First-principles data

Crystal; System; Method; Remark; Result
bare β-Si3N4(0001); Si atom (bonded to 3 C and N) of intact adsorbed SiMe3(NMe2), coverage 0.67 per nm²; PBEsol ΔSCF on r²SCAN+rVV10 geometries; "not checked against measurements; the surface is metastable, as it has a lower form; at best metastable, as a reacted form is lower"; core-level Si 2p3/2 binding-energy shift (relative to Si bonded to N and 3 C in gaseous SiMe3(NMe2)) 1.11 eV
α-cristobalite SiO₂(101) surface with 4.9 single silanol groups per nm²; "Si atom (in C4H12N2Si; bonded to H and 2 N, and to O of the surface) of the adsorbed product of the step O-SiH(NMe2)2* + H → O-SiH(NMe2)(NMeCH2)* + H2 (earlier: SiH(NMe2)3 binds at O-H and loses NMe2 as HNMe2), at a coverage of 0.61/nm²"; r²SCAN ΔSCF on r²SCAN+rVV10 geometries; "not checked against measurements; the product may have lower forms"; "core-level Si 2p3/2 binding-energy shift (relative to Si bonded to H and 3 N in gaseous SiH(NMe2)3) 1.01 eV; initial-state part of the Si 2p3/2 shift (relative to Si bonded to H and 3 N in gaseous SiH(NMe2)3) 1.45 eV; final-state (screening) part of the Si 2p3/2 shift (relative to Si bonded to H and 3 N in gaseous SiH(NMe2)3) -0.44 eV"
clean W(110) surface; "Si atom (in ClSi; bonded to Cl, and to 4 W of the surface) of reacted Si2Cl6 (split into ClSi (on W), Cl2Si (on W) and 3 × Cl (on W)), at a coverage of 0.88/nm²"; RPBE ΔSCF on r²SCAN+rVV10 geometries; "not checked against measurements; other products may be lower"; core-level Si 2p3/2 binding-energy shift (relative to Si bonded to 3 Cl and Si in gaseous Si2Cl6, after adding the adsorbate-free surface's work function) -4.70 eV
O-covered Mo(110) (0.50 ML, threefold sites, 2×1); "Si atom (in Cl4Si2; bonded to 2 Cl and Si, and to O of the surface; one of 2 alike) of reacted Si2Cl6 (split into Cl4Si2 (on O) and 2 × Cl (on Mo)), at a coverage of 0.89/nm²"; PBEsol ΔSCF on r²SCAN+rVV10 geometries; "not checked against measurements; other products may be lower"; core-level Si 2p3/2 binding-energy shift (relative to Si bonded to 3 Cl and Si in gaseous Si2Cl6, after adding the adsorbate-free surface's work function) -1.47 eV